When SrTl2 (P63/mmc, hexagonal) is calculated with r2SCAN+rVV10, the density ρ is 8.97 g/cm3, the energy relative to competing phases is -46 meV per atom, the cohesive energy per atom is 2.67 eV atom⁻¹ and the N(EF) is 0.17 per eV per atom.
When B3IrPt2 (C2/m, monoclinic) is calculated with r2SCAN, the density ρ is 14.93 g/cm3, the energy relative to competing phases is 72 meV per atom, the cohesive energy per atom is 6.33 eV atom⁻¹ and the N(EF) is 0.43 per eV per atom.